Computed values

DFT (PBEsol) run on GeSi6C (Pm, monoclinic), +3% biaxial strain in the (010) plane, other dimensions held finished: energy relative to the unstrained structure = 23.27 meV per atom, mean biaxial stress (tension positive) = 6.765 GPa
CHGNet 0.3.0 (machine-learned potential) run on ordered Mg0.5Zn0.5O (P3m1, trigonal), -3% biaxial strain in the (10-10) plane, other dimensions held finished: energy relative to the unstrained structure = 22.63 meV per atom, mean biaxial stress (tension positive) = -13.17 GPa
DFT (r2SCAN) run on cubic perovskite BaTiO3, -2.4% uniaxial strain along [110] finished: energy relative to the unstrained structure = 7.199 meV per atom, σ (uniaxial, tension positive) = -7.638 GPa
DFT (PBEsol) run on ordered In0.75Ga0.125Al0.125N (P3m1, trigonal), -4.5% uniaxial strain along [0001], other dimensions held (remark: doubtful) finished: energy relative to the unstrained structure = 24.34 meV per atom
TPSS run on In3GaN3As (Amm2, orthorhombic), +3% shear strain between [001] and [100] finished: energy relative to the unstrained structure = 2.477 meV per atom, τ = 1.515 GPa
DFT (PBE) run on Zn3S2Se (C222), -2.4% uniaxial strain along [010] finished: energy relative to the unstrained structure = 3.508 meV per atom, σ (uniaxial, tension positive) = -2.145 GPa
PET-OMat-S (machine-learned potential) run on SnSiGe2 (P3m1), -3% uniaxial strain along [11-20] finished: energy relative to the unstrained structure = 7.467 meV per atom, σ (uniaxial, tension positive) = -3.043 GPa
non-SCC DFTB+LJ (tight binding) run on C, two-dimensional structure, +2% uniaxial strain in its plane, at right angles to a shortest lattice vector, other dimensions held (remark: doubtful: the k-mesh, or the interpolation on it, may be too coarse) finished: energy relative to the unstrained structure = 12.64 meV per atom, 2D uniaxial stress σ (positive in tension) = 7.779 N/m
PET-OMat-S (machine-learned potential) run on T2-MgAl2C2, -0.8% biaxial strain in the (11-20) plane finished: energy relative to the unstrained structure = 1.449 meV per atom, mean biaxial stress (tension positive) = -2.447 GPa
PET-OMat-S (machine-learned potential) run on ordered Ge0.5Si2.5N4 (Pm, monoclinic), +2% uniaxial strain along [100], other dimensions held finished: energy relative to the unstrained structure = 4.833 meV per atom, σ (uniaxial, tension positive) = 7.048 GPa
rev-vdW-DF2 run on GeSc2Se4, two-dimensional structure, -0.75% biaxial strain in its plane finished: energy relative to the unstrained structure = 1.023 meV per atom, mean normal membrane stress (tension positive) = -1.124 N/m
PET-MAD-S 1.6 (machine-learned potential) run on ordered W0.6Mo0.4Si2 (Fmmm, orthorhombic), +4.5% uniaxial strain along [100], other dimensions held finished: energy relative to the unstrained structure = 34.03 meV per atom, σ (uniaxial, tension positive) = 17.11 GPa
DFT (PBEsol) run on La2TaSbO8 (Cm, monoclinic), -1% biaxial strain in the (010) plane finished: energy relative to the unstrained structure = 1.879 meV per atom, mean biaxial stress (tension positive) = -2.235 GPa
PET-OMat-S+D3(BJ) (machine-learned potential) run on W3MoS4Se4 (Pmm2), +1% biaxial strain in the (010) plane finished: energy relative to the unstrained structure = 2.875 meV per atom, mean biaxial stress (tension positive) = 2.397 GPa
PET-OMAD-S (machine-learned potential) run on TiSiC2 (P63mc), +1.5% biaxial strain in the (0001) plane finished: energy relative to the unstrained structure = 5.051 meV per atom, mean biaxial stress (tension positive) = 4.434 GPa
rev-vdW-DF2 run on SnPbSeTe (R3m), -3.6% uniaxial strain along [0001], other dimensions held finished: energy relative to the unstrained structure = 8.628 meV per atom, σ (uniaxial, tension positive) = -2.510 GPa
MEAM (force field) run on L12 Pd3Fe (Pm-3m, cubic), -1.2% biaxial strain in the (001) plane finished: energy relative to the unstrained structure = 2.042 meV per atom, mean biaxial stress (tension positive) = -1.969 GPa
PET-MAD-S 1.6 (machine-learned potential) run on TiHfCN (R3m, rhombohedral), +1% uniaxial strain along [11-20], other dimensions held finished: energy relative to the unstrained structure = 1.465 meV per atom, σ (uniaxial, tension positive) = 4.352 GPa
PET-OMAD-S (machine-learned potential) run on ordered In0.5Ga0.5Sb (P3m1, trigonal), -1.5% uniaxial strain along [1-100] finished: energy relative to the unstrained structure = 1.205 meV per atom, σ (uniaxial, tension positive) = -0.823 GPa
DFT (PBE) run on monoclinic ZrO2 (P21/c), -1.5% biaxial strain in the (010) plane finished: energy relative to the unstrained structure = 4.458 meV per atom, mean biaxial stress (tension positive) = -3.620 GPa
PET-OMAD-S (machine-learned potential) run on defect chalcopyrite ZnIn2Se4, +2.25% biaxial strain in the (001) plane finished: energy relative to the unstrained structure = 3.693 meV per atom, mean biaxial stress (tension positive) = 0.971 GPa
SCAN run on tetragonal HfO2, +1.5% shear strain between [100] and [001] finished: energy relative to the unstrained structure = -0.142 meV per atom, τ = -0.071 GPa
r²SCAN+D3(BJ) run on Se (P3121, trigonal), -0.75% biaxial strain in the (0001) plane (remark: doubtful: it relaxed to a cell whose proportions differ from the given one's by over 8%) finished: energy relative to the unstrained structure = 0.323 meV per atom, mean biaxial stress (tension positive) = -0.158 GPa
PET-MAD-S 1.6+D3(BJ) (machine-learned potential) run on ordered Cd0.5Zn0.5S0.5Se0.5 (Cm, monoclinic), +1.5% biaxial strain in the (010) plane finished: energy relative to the unstrained structure = 3.131 meV per atom, mean biaxial stress (tension positive) = 1.476 GPa
PET-OMat-S (machine-learned potential) run on TiNbSi4 (Pmma, orthorhombic), -3% biaxial strain in the (001) plane finished: energy relative to the unstrained structure = 28.29 meV per atom, mean biaxial stress (tension positive) = -10.57 GPa
DFT (PBE) run on ordered CdSe0.75S0.25 (P-43m, cubic), +1% biaxial strain in the (001) plane finished: energy relative to the unstrained structure = 0.589 meV per atom, mean biaxial stress (tension positive) = 0.409 GPa
rigid-ion Morse (force field) run on kappa-Al2O3, +2.4% biaxial strain in the (010) plane finished: energy relative to the unstrained structure = 12.65 meV per atom, mean biaxial stress (tension positive) = 9.532 GPa
MACE-MPA-0 (machine-learned potential) run on ScCdInO4 (Imma), +3% uniaxial strain along [100] finished: energy relative to the unstrained structure = 5.397 meV per atom, σ (uniaxial, tension positive) = 4.120 GPa
SevenNet-0+D3(BJ) (machine-learned potential) run on TaN (I41md, tetragonal), +2% biaxial strain in the (001) plane, other dimensions held finished: energy relative to the unstrained structure = 22.26 meV per atom, mean biaxial stress (tension positive) = 15.76 GPa
PET-MAD-S 1.6 (machine-learned potential) run on ordered Sn0.5Ge0.5Te (C2/m, monoclinic), +1.5% biaxial strain in the (100) plane finished: energy relative to the unstrained structure = 2.168 meV per atom, mean biaxial stress (tension positive) = 0.755 GPa
MACE-MPA-0+D3(BJ) (machine-learned potential) run on TiSnS3Se (P3m1, trigonal), +0.8% biaxial strain in the (0001) plane finished: energy relative to the unstrained structure = 1.299 meV per atom, mean biaxial stress (tension positive) = 1.186 GPa
PET-OMat-S+D3(BJ) (machine-learned potential) run on ZrS2 (P-3m1, trigonal), -0.75% biaxial strain in the (0001) plane finished: energy relative to the unstrained structure = 1.129 meV per atom, mean biaxial stress (tension positive) = -1.112 GPa